HSE06 on r²SCAN geometries predicts that an O atom (bonded to 3 In and 1 Ga; 2.95 Å from the defect) at an O vacancy (charge 0; the missing O was bonded to 1 In and 3 Ga; nearest metals Ga at 1.8 Å, Ga at 2.3 Å, Ga at 2.3 Å, In at 2.4 Å and Ga at 3.6 Å) in amorphous InGaZnO4 (a-InGaZnO4) (remark: such values missed their lab check; a learned potential made the glass; it may ionize in a larger cell; the sign means little, as η is near 1) has an electric quadrupole coupling constant C_Q of the O-17 nucleus of 2.81 MHz.